First-principles data

Formula & System & Theory & Remark & Share of the named motion in the band [%] \\
\hline
amorphous SiO2 with 4.1 OH per nm² & band of the torsion of CH3 bonded to C (mixed with the Hf-N stretch of N bonded to two C and Hf; one mode per cell) at the reacting site after the step (O)2Hf(NEtMe)2* + H2O → (O)2Hf(NEtMe)(OH)* + HNEtMe (earlier: Hf(NEtMe)4 binds at O-H and loses NEtMe as HNEtMe, then the grafted group loses NEtMe as HNEtMe to another O-H), 1.5 nm² cell & r2SCAN+rVV10 & one small patch, and a learned potential made the glass; the product may have lower forms & 28 \\